First-principles data

Formula	Space group	Case	Functional	Remark	Result
ZrMn<sub>6</sub>Ge<sub>6</sub>(10-11)	P6/mmm, no. 191	3.8 Å slab	DFT (PBEsol)	-	near-Fermi-level density of states (DOS, window half-width ≈ 0.2 eV) 0.839 states/eV per atom; spin polarization near E<sub>F</sub> -13.49 %; maximum atom-resolved spin moment 2.780 Bohr magnetons
TiAgAl<sub>2</sub>(100)	I-4m2, no. 119	7.8 Å slab	HLE17	-	near-Fermi-level density of states (DOS, window half-width ≈ 0.2 eV) 1.032 states/eV per atom
Sc<sub>3</sub>S<sub>2</sub>(11-20)	R-3m, no. 166	7.1 Å slab	optB86b-vdW	-	near-Fermi-level density of states (DOS, window half-width ≈ 0.2 eV) 0.974 states/eV per atom
IrIn(100)	C2/m, no. 12	12.0 Å slab	DFT-LDA	-	near-Fermi-level density of states (DOS, window half-width ≈ 0.2 eV) 0.646 states/eV per atom
CaNi<sub>2</sub>P<sub>4</sub>(010)	Fddd, no. 70	4.6 Å slab	r2SCAN meta-GGA	doubtful	near-Fermi-level density of states (DOS, window half-width ≈ 0.2 eV) 0.430 states/eV per atom
HfNiAuAl	P-3m1	(10-10) surface, 7.3 Å film	r2SCAN+rVV10	-	near-Fermi-level density of states (DOS, window half-width ≈ 0.2 eV) 0.625 states/eV per atom
NiSnSb<sub>2</sub>(11-20)	P3m1, no. 156	4.1 Å slab	BLYP	-	near-Fermi-level density of states (DOS, window half-width ≈ 0.2 eV) 0.805 states/eV per atom
LaIrZn	-	(11-20) film, about 11 Å thick, with Co for the outermost Ir	r2SCAN meta-GGA	-	near-Fermi-level density of states (DOS, window half-width ≈ 0.2 eV) 0.668 states/eV per atom
Sc<sub>2</sub>AlN<sub>3</sub>	-	(100)-cut slab, thickness ≈ 11 Å, indexed as {211} in the underlying cubic cell, Ga substituted for the outermost Sc	r2SCAN meta-GGA	-	near-Fermi-level density of states (DOS, window half-width ≈ 0.2 eV) 0.376 states/eV per atom
VCr<sub>8</sub>(100)	I4/mmm, no. 139	4.2 Å slab	DFT (PBEsol)	doubtful: the cells may be in different spin or electronic states, so their differences needn't come from the stated change	near-Fermi-level density of states (DOS, window half-width ≈ 0.2 eV) 1.185 states/eV per atom
RhNiCu4	P4/mmm	(110) surface, 3.6 Å film	DFT-LDA	doubtful	near-Fermi-level density of states (DOS, window half-width ≈ 0.2 eV) 1.089 states/eV per atom
Hf<sub>6</sub>AgSb<sub>2</sub>	-	(10-10)-cut slab, thickness ≈ 13 Å, indices referred to the ordered cell	DFT (PBEsol)	-	near-Fermi-level density of states (DOS, window half-width ≈ 0.2 eV) 0.938 states/eV per atom
YAgSi	Pnma	(010) surface, 8.3 Å film	DFT (PBEsol)	-	near-Fermi-level density of states (DOS, window half-width ≈ 0.2 eV) 0.433 states/eV per atom
Nb<sub>2</sub>Co<sub>2</sub>In	P4/mbm, no. 127	-	r2SCAN+rVV10	-	near-Fermi-level density of states (DOS, window half-width ≈ 0.2 eV) 0.694 states/eV per atom
RuRh<sub>8</sub>	-	(100)-cut slab, thickness ≈ 8 Å, indexed as {110} in the underlying cubic cell, Au substituted for the outermost Rh	HSEsol	doubtful	near-Fermi-level density of states (DOS, window half-width ≈ 0.2 eV) 0.942 states/eV per atom
CrMoCN(11-20)	P3m1, no. 156	8.3 Å slab	DFT (PBEsol)	-	near-Fermi-level density of states (DOS, window half-width ≈ 0.2 eV) 0.515 states/eV per atom